NiSc2Sb in No. 38 by DFT-r2SCAN (remark: without LO-TO splitting) → highest phonon wavenumber at q = 0 (without LO–TO splitting) 243 1/cm
GaB2 in No. 191 by vdW-DF3-opt1 (remark: without LO-TO splitting) → highest phonon wavenumber at q = 0 (without LO–TO splitting) 882 1/cm
InPtZrLi in No. 216 by PET-OMat-S (machine-learned potential) (remark: without LO-TO splitting) → highest phonon wavenumber at q = 0 (without LO–TO splitting) 358 1/cm
Hf2In2O7 in No. 12 by DFT-PBEsol (remark: without LO-TO splitting) → highest phonon wavenumber at q = 0 (without LO–TO splitting) 910 1/cm
AlW in No. 227 by PET-OMAD-S (machine-learned potential) (remark: without LO-TO splitting) → highest phonon wavenumber at q = 0 (without LO–TO splitting) 339 1/cm
ReMn2Ga in Fm-3m by DFT-HSE06 (remark: doubtful: the cells may be in different spin or electronic states, so their differences needn't come from the stated change; without LO-TO splitting) → highest phonon wavenumber at q = 0 (without LO–TO splitting) 335 1/cm
RuNiSrGe2 in No. 119, +3% biaxial strain in the (001) plane by DFT-HSE06 (remark: without LO-TO splitting) → highest phonon wavenumber at q = 0 (without LO–TO splitting) 261 1/cm
CdMnSe2 in No. 166, on the lattice of MnHgSe2 by DFT-PBEsol (remark: without LO-TO splitting) → highest phonon wavenumber at q = 0 (without LO–TO splitting) 294 1/cm
LaKGeF6 in No. 143 by PET-MAD-S 1.6 (machine-learned potential) (remark: without LO-TO splitting) → highest phonon wavenumber at q = 0 (without LO–TO splitting) 450 1/cm
AuRbCsBr in No. 216 by DFT-PBEsol (remark: without LO-TO splitting) → highest phonon wavenumber at q = 0 (without LO–TO splitting) 74 1/cm
HgLi2Br2I2 in No. 1 by DFT-r2SCAN (remark: without LO-TO splitting) → highest phonon wavenumber at q = 0 (without LO–TO splitting) 342 1/cm
OsNaCsO4 in No. 82 by DFT-HSE06 (remark: without LO-TO splitting) → highest phonon wavenumber at q = 0 (without LO–TO splitting) 930 1/cm
ordered GaP0.2Sb0.8 in No. 160, on the lattice of In5PSb4 by DFT-r2SCAN (remark: without LO-TO splitting) → highest phonon wavenumber at q = 0 (without LO–TO splitting) 277 1/cm
TiSi2C3 in No. 156 by DFT-PBEsol (remark: without LO-TO splitting) → highest phonon wavenumber at q = 0 (without LO–TO splitting) 816 1/cm
PdGe in No. 198, at 10 GPa by HSE12s (remark: without LO-TO splitting) → highest phonon wavenumber at q = 0 (without LO–TO splitting) 209 1/cm
PtAg in P-6m2 by DFT-PBEsol (remark: without LO-TO splitting) → highest phonon wavenumber at q = 0 (without LO–TO splitting) 188 1/cm
ZnAgPdBa in No. 160 by DFT-PBEsol (remark: without LO-TO splitting) → highest phonon wavenumber at q = 0 (without LO–TO splitting) 186 1/cm
BeGaAlTe4 in I-4, +1.6% biaxial strain in the (001) plane, other dimensions held by DFT-PBEsol (remark: without LO-TO splitting) → highest phonon wavenumber at q = 0 (without LO–TO splitting) 448 1/cm
PdAuNiSn2 in P3m1 by PET-OMat-S (machine-learned potential) (remark: without LO-TO splitting) → highest phonon wavenumber at q = 0 (without LO–TO splitting) 198 1/cm
Cd4Hg2Se2TeS3 in C2 by Stillinger-Weber (force field) (remark: without LO-TO splitting) → highest phonon wavenumber at q = 0 (without LO–TO splitting) 356 1/cm
NbY2KO6 in No. 12, on the lattice of KLa2NbO6 by DFT-PBEsol (remark: without LO-TO splitting) → highest phonon wavenumber at q = 0 (without LO–TO splitting) 749 1/cm
AlNi4Lu in No. 216 by PET-OMat-S (machine-learned potential) (remark: without LO-TO splitting) → highest phonon wavenumber at q = 0 (without LO–TO splitting) 351 1/cm
GaMg2AgO4 in No. 121, +3.38% shear strain between [001] and [100] by DFT-r2SCAN (remark: without LO-TO splitting) → highest phonon wavenumber at q = 0 (without LO–TO splitting) 651 1/cm
ordered Hf0.5Zr0.5O2 in No. 65 by DFT-r2SCAN (remark: without LO-TO splitting) → highest phonon wavenumber at q = 0 (without LO–TO splitting) 796 1/cm